beta-silicon nitride, vacant Si site (Vac_Si), charge 0, spin 1, about Cs symmetry, nucleus: N with 3 Si at 1.73 to 1.74 Å, 2.73 Å from the atom with the most spin, mean of 2 alike
functional: PBEsol on HSE06 geometries
isotropic ¹⁴N hyperfine coupling a: 1.52 MHz
axial ¹⁴N hyperfine coupling b (A∥ = a + 2b): 1.61 MHz
quadrupole coupling eQVzz/h of ¹⁴N: -1.72 MHz
net spin on the atom (in its Voronoi cell): 0.061 electrons